DFT results

At the HSE level, the Ga_As centre near the interface of HfO2-capped GaAs(110) (interface 1 (HfO2 on the upper (110) face of GaAs), 5.2 Å into GaAs, bonded to 4 Ga) (remark: one site in one model; one charge is only metastable; its depth differs with its charge; this method missed its lab check) shows a thermodynamic charge transition level ε(+2/+1) referenced to the GaAs valence band maximum of -0.11 eV, a trap depth below the GaAs conduction band edge, +2/+1 transition of 1.36 eV, an E(+2/+1) − E_V, with E_V of amorphous HfO2 of 3.32 eV and a conduction band minimum of amorphous HfO2 minus the (+2/+1) charge transition level of 2.24 eV.
At the HSE level, a regular As-As bond with added NH near the interface of Al2O3 on As-terminated GaAs(001) (1.0 Å into the GaAs from its upper (001) interface with Al2O3, arsenic-terminated (interface 1)) (remark: one site in one model; one charge is only metastable; a lower structure may be missing; the passivant doesn't stay bonded at the defect; the defect moves or rebonds away from this site; includes a wider rearrangement of the stack; this method missed its lab check) shows a thermodynamic charge transition level ε(0/-1) referenced to the GaAs valence band maximum of -0.02 eV.
At the HISS level, H_i near the interface of Al0.25Ga0.75As grown pseudomorphically on GaAs(001) (7.0 Å into GaAs from interface 2, bonded to 1 As + 1 Ga at charge +1 and to 1 Ga at charge -1) (remark: one site in one model; a metastable level in HSE06; its depth differs with its charge; the same calculation in HSE06 missed its lab check) shows a thermodynamic charge transition level ε(0/-1) referenced to the GaAs valence band maximum of 0.62 eV.